Calculated properties

| compound | space group | case | method | remark | result |
|---|---|---|---|---|---|
| SrPd2GeP | I4mm | - | DFT-r2SCAN | - | density of states within about 0.4 eV of the Fermi energy 0.449 states/eV per atom |
| In2GaAlSe6 | C2/c | (001) surface, 10.5 Å film | DFT-r2SCAN | - | VBM depth below vacuum 6.16 eV |
| C₄Nb₄Ti | #87 | - | vdW-DF3-opt1 | - | calculated energy gap 0.00 eV |
| CaMgP₄Si₂ | #82 | - | PET-OMat-S (machine-learned potential) | doubtful: the cell is unstable against strain in DFT | elastic stiffness coefficient c11 135.1 GPa; elastic stiffness coefficient c12 52.83 GPa; elastic stiffness coefficient c13 48.12 GPa; elastic stiffness coefficient c33 38.89 GPa; elastic stiffness coefficient c44 31.59 GPa |
| Pb3CdSnTe5 | Cm | Ag substituting for Pb (site 2 of 3), 1 in 9 | DFT-PBEsol | - | unit-cell edge length a 7.729 angstrom; b lattice parameter 4.407 angstrom; c-axis length 18.26 angstrom; average of the 6 shortest interatomic distances from the doping site 3.012 angstrom; relative change in volume per atom -2.507 % |
| Mo₂NbSe₈V | #25 | - | BEEF-vdW | - | atomic volume 22.3 Å³ per atom |
| Cd₂SeTe₂Zn | #156 | I dopant on a Te site (site 3 of 4), 1 of 16 replaced | DFT-HSE06 | - | calculated maximum gap around the Fermi energy 1.242 eV; calculated HOMO-LUMO gap 0.000 eV |
| AgS₆Ti₃ | #148 | (112̄0) facet, film thickness 5.8 Å | DFT-HSE06 | - | VBM depth below vacuum 5.05 eV |
| fluorite-type PtSn₂ | #225 | - | DFT-r2SCAN | - | calculated energy gap 0.00 eV |
| NbPt5Pd2 | I4/mmm | Ta substituting for Nb, 1 in 5 | r2SCAN-L | - | density of states within about 0.4 eV of the Fermi energy 0.872 states/eV per atom |
| La3CoGa3Sn2 | P-62m | (10-10) surface, 12.8 Å film | GAM | doubtful: it includes the strain energy of another functional's geometry | E_surf 0.64 J/m2 |
| Cl₃MgRb | #194 | - | DFT-HSE06 | - | calculated maximum gap around the Fermi energy 6.326 eV; calculated HOMO-LUMO gap 6.326 eV |